Fd-3m MgSc2S4(100) on Fm-3m LaN(100) was studied in r2SCAN+rVV10, where its work of separation equals 0.898 J/m^2, its minimum atom–atom distance between film and substrate equals 1.94 Å and its interfacial dipole equals 2.19 eV.
trigonal titanium disulfide (0001) with a hexagonal cadmium selenide (0001)A overlayer was studied in r2SCAN+rVV10, where its work of separation equals 0.416 J/m^2, its minimum atom–atom distance between film and substrate equals 2.14 Å and its interfacial dipole equals -0.838 eV.
Pca21 PtGeSe(010) on F-43m InP(110), fit 2 was studied in r2SCAN+rVV10, where its work of separation equals 0.711 J/m^2, its minimum atom–atom distance between film and substrate equals 2.34 Å and its interfacial dipole equals 0.905 eV.
Pnnm InS(100) on Pnma YF3(010) was studied in r2SCAN+rVV10, where its work of separation equals 0.202 J/m^2, its minimum atom–atom distance between film and substrate equals 2.39 Å and its interfacial dipole equals 0.165 eV.
cubic strontium oxide (100) with a tetragonal AlInAs2(001) [zincblende (100)] overlayer was studied in r2SCAN+rVV10, where its work of separation equals 0.824 J/m^2, its minimum atom–atom distance between film and substrate equals 2.19 Å and its interfacial dipole equals 2.35 eV.
Within r2SCAN+rVV10, orthorhombic iron diphosphide (101) with a hexagonal NbAu2(11-20) overlayer (remark: this method failed a lab check: work of separation) is found to have a work of separation of 3.24 J/m^2.
tetragonal zinc fluoride (100) with a hexagonal thulium(0001) overlayer was studied in r2SCAN+rVV10 (remark: this method failed a lab check: work of separation), where its work of separation equals 3.86 J/m^2.
Within r2SCAN+rVV10, hexagonal manganese antimonide (10-10) with a fcc platinum(100) overlayer is found to have a work of separation of 3.20 J/m^2, a minimum atom–atom distance between film and substrate of 2.54 Å and a contact potential difference (CPD) of 1.15 eV.
Within r2SCAN+rVV10, orthorhombic dicalcium silicide (001) with an orthorhombic AgCu2PS4(010) overlayer is found to have a work of separation of 1.48 J/m^2, a minimum atom–atom distance between film and substrate of 2.18 Å and an interfacial dipole of 2.09 eV.
Within r2SCAN+rVV10, trigonal SrZn2P2(0001) with a fcc aluminum(111) overlayer, fit 4 (remark: this method failed a lab check: work of separation) is found to have a work of separation of 0.989 J/m^2.
Within r2SCAN+rVV10, Pnma SrCO3(001) on P63/mmc MgMoN2(0001) is found to have a work of separation of 1.86 J/m^2, a minimum atom–atom distance between film and substrate of 2.02 Å and an interfacial dipole of -3.33 eV.
Within r2SCAN+rVV10, cubic barium oxide (100) with a trigonal tellurium(10-10) overlayer is found to have a work of separation of 0.437 J/m^2, a minimum atom–atom distance between film and substrate of 2.03 Å and an interfacial dipole of 1.47 eV.
Within r2SCAN+rVV10, CsCl-type HoHg(110) with a monoclinic niobium triselenide (10-1) overlayer is found to have a work of separation of 1.74 J/m^2, a minimum atom–atom distance between film and substrate of 2.81 Å and a contact potential difference (CPD) of 0.967 eV.
P42/mbc PdSe(100) on Fd-3m Ge(111) was studied in r2SCAN+rVV10, where its work of separation equals 1.78 J/m^2, its minimum atom–atom distance between film and substrate equals 2.42 Å and its interfacial dipole equals 0.548 eV.
tetragonal tin dioxide (100) with a cubic barium selenide (100) overlayer, fit 2 was studied in r2SCAN+rVV10, where its work of separation equals 0.914 J/m^2, its minimum atom–atom distance between film and substrate equals 2.51 Å and its interfacial dipole equals -2.33 eV.
Within r2SCAN+rVV10, P63/mmc ZrNi3(10-10) on P4/nmm AgLaOS(103) (remark: this method failed a lab check: work of separation) is found to have a work of separation of 2.37 J/m^2.
Within r2SCAN+rVV10, tetragonal zinc gallium selenide (100) with a columbite calcium metaniobate (100) overlayer is found to have a work of separation of 0.224 J/m^2, a minimum atom–atom distance between film and substrate of 3.05 Å and an interfacial dipole of -0.469 eV.
Within r2SCAN+rVV10, P63/mmc BN(0001) on F-43m ScNiSb(110) is found to have a work of separation of 0.444 J/m^2, a minimum atom–atom distance between film and substrate of 2.57 Å and an interfacial dipole of -0.806 eV.
orthorhombic nickel monosilicide (111) with a tetragonal tin(100) overlayer was studied in r2SCAN+rVV10, where its work of separation equals 2.33 J/m^2, its minimum atom–atom distance between film and substrate equals 2.51 Å and its contact potential difference (CPD) equals -0.418 eV.
P63/mmc V2AlC(0001) on Cm AlGa3N4(010) [wurtzite (11-20)] was studied in r2SCAN+rVV10 (remark: this method failed a lab check: work of separation), where its work of separation equals 3.26 J/m^2.
Within r2SCAN+rVV10, R-3c RhF3(10-14) on I4/mmm CaO2(001) is found to have a work of separation of 1.77 J/m^2, a minimum atom–atom distance between film and substrate of 1.95 Å and an interfacial dipole of 2.98 eV.
cubic YMg(111) with a fcc platinum(111) overlayer, fit 2 was studied in r2SCAN+rVV10, where its work of separation equals 4.78 J/m^2, its minimum atom–atom distance between film and substrate equals 2.64 Å and its contact potential difference (CPD) equals 3.00 eV.
L12 VIr3(100) with a fcc aluminum(100) overlayer, fit 2 was studied in r2SCAN+rVV10, where its work of separation equals 5.64 J/m^2, its minimum atom–atom distance between film and substrate equals 2.47 Å and its contact potential difference (CPD) equals -0.799 eV.
Within r2SCAN+rVV10, P-3m1 Pr2O2S(0001) on R-3m CuInO2(01-12) is found to have a work of separation of 1.26 J/m^2, a minimum atom–atom distance between film and substrate of 2.23 Å and an interfacial dipole of -0.664 eV.
Within r2SCAN+rVV10, hexagonal molybdenum disulfide (0001) with a tetragonal CoPt(101) overlayer (remark: this method failed a lab check: work of separation) is found to have a work of separation of 1.23 J/m^2.
Within r2SCAN+rVV10, tetragonal lead tetrafluoride (001) with a rhombohedral nickel(II) sulfide (10-11) overlayer (remark: this method failed a lab check: work of separation) is found to have a work of separation of 1.15 J/m^2.
Within r2SCAN+rVV10, cubic tantalum nitride (100) with a rhombohedral Bi3Se4(0001) overlayer is found to have a work of separation of 1.81 J/m^2, a minimum atom–atom distance between film and substrate of 2.65 Å and a contact potential difference (CPD) of 1.59 eV.
Within r2SCAN+rVV10, trigonal Rb2PtC2(11-20) with an orthorhombic copper germanide (100) overlayer (remark: this method failed a lab check: work of separation) is found to have a work of separation of 0.869 J/m^2.
cubic barium magnesium tungstate (100) with a rock-salt lithium fluoride (100) overlayer was studied in r2SCAN+rVV10, where its work of separation equals 1.32 J/m^2, its minimum atom–atom distance between film and substrate equals 2.01 Å and its interfacial dipole equals -0.511 eV.
Within r2SCAN+rVV10, Im-3m Na(100) on P63/mcm Y5Ge3(10-10) is found to have a work of separation of 0.937 J/m^2, a minimum atom–atom distance between film and substrate of 2.97 Å and a contact potential difference (CPD) of -0.342 eV.
Within r2SCAN+rVV10, bcc molybdenum(110) with a tetragonal Nb3Si2(100) overlayer is found to have a work of separation of 4.28 J/m^2, a minimum atom–atom distance between film and substrate of 2.33 Å and a contact potential difference (CPD) of -1.27 eV.
Within r2SCAN+rVV10, cubic silicon(100) with a cubic lithium chloride (100) overlayer, fit 2 is found to have a work of separation of 0.300 J/m^2, a minimum atom–atom distance between film and substrate of 2.23 Å and an interfacial dipole of -0.847 eV.